First-principles data

crystal  space group  system  theory  rigidity modulus [GPa]  Young's modulus of elasticity [GPa]
Cr3Si11O16Se9  C2/m  -  r2SCAN+rVV10  18  49
KAu3Tl2As2  R-3m  -  r2SCAN+rVV10  6  17
NpGeTe  I4/mmm  -  r2SCAN+rVV10  41  102
TaGe2  I4/mmm  -  r²SCAN  134  315
CrWO3F3  R3  -  r²SCAN  51.8  100
SrTiGeO5  Cc  -  r²SCAN  47  125
GdScS3  Pnma  -  r²SCAN  39  100
LaCuAl3  I4mm  -  r²SCAN  58  141
Hf3Cu2P4  P-3m1  -  r²SCAN  77  197
LuOs3Be2  P6/mmm  no spin  r²SCAN  77  207
BaP2O3N2  Pmn2_1  -  r²SCAN  41  100
Re6BeB2  P6_222  -  r²SCAN  176  457
VReO6  P1  -  r2SCAN+rVV10  48.3  115
LaAuSn  P-62m  -  r²SCAN  26  70
Ti2CrAl5  I4/mmm  -  GGA-PBE  78.9  190
MgAu3  I4/mmm  -  GGA-PBE  32  87